Simulation summary

amorphous InGaZnO4 of low density (4.75 g/cm³), O atom (bonded to 1 In and 2 Zn; to 2 In and 2 Zn without the defect; 3.48 Å from the defect) at an O vacancy (charge 0; the missing O was bonded to 2 In and 1 Zn; nearest metals In at 1.8 Å, Zn at 2.2 Å, In at 2.5 Å, Ga at 3.3 Å and In at 3.6 Å) / r2SCAN (remark: not checked against measurements; a learned potential made the glass; includes a lasting rearrangement of the glass; with the core hole its sign may differ) / initial-state O 1s core-level binding energy shift relative to the O average in the defect-free film -0.56 eV / defect-induced initial-state shift in the O 1s binding energy of the same atom -0.55 eV